Simulation summary

| crystal | space group | system | theory | remark | result |
|---|---|---|---|---|---|
| diamond cubic Si | Fd-3m | substitutional In impurity paired with the Si self-interstitial, charge 0, spin 1/2, about Cs symmetry, nucleus: Si with 4 Si at 2.36 to 2.37 Å, 4.72 Å from the atom with the most spin | HSE | probably depends on the cell's size | Voronoi atomic spin population ρ 0.026 electrons; spin-up minus spin-down s occupation in the atom's PAW sphere 0.009 electrons; p contribution to the site's PAW-sphere spin magnetisation 0.007 electrons |
| 4H-SiC | P63mc | F on C's site, 4H polytype, charge 0, spin 1/2, on the quasi-cubic site of C, about Cs symmetry, nucleus: Si with 4 C at 1.89 to 1.90 Å, 2.65 Å from the atom with the most spin, mean of 2 alike | r2SCAN on HSE06 geometries | - | Voronoi atomic spin population ρ 0.064 electrons |
| beta-Si3N4 | - | Y atom occupying a Si lattice site, charge +1, spin 1, about Cs symmetry, nucleus: Y with 7 N at 2.20 to 2.91 Å, part of the defect, 4.05 Å from the atom with the most spin | DD-PBE0 on HSE06 geometries | - | Voronoi atomic spin population ρ 0.000 electrons |
| monoclinic HfO2 | P21/c | O vacancy defect, charge -1, spin 1/2, on the O site with 4 Hf at a mean 2.20 Å, about C1 symmetry, nucleus: Hf with 6 O at 2.08 to 2.26 Å, with the most spin | r2SCAN on HSE06 geometries | - | Voronoi atomic spin population ρ 0.237 electrons |
| zinc-blende SiGe | F-43m | Ge vacancy defect paired with a Si vacancy defect, an ordered alloy, charge -3, spin 1/2, about C1 symmetry, nucleus: Si with 4 Ge at 2.41 to 2.45 Å, 5.57 Å from the atom with the most spin | DD-PBE0 on HSE06 geometries | sensitive to the k-mesh | Voronoi atomic spin population ρ 0.025 electrons |
| alpha-quartz SiO2 | P3221 | C on Si's site, charge +1, spin 1/2, about C1 symmetry, nucleus: Si with 4 O at 1.60 to 1.66 Å, 1.66 Å from the atom with the most spin | PBEsol on HSE06 geometries | - | Voronoi atomic spin population ρ -0.006 electrons |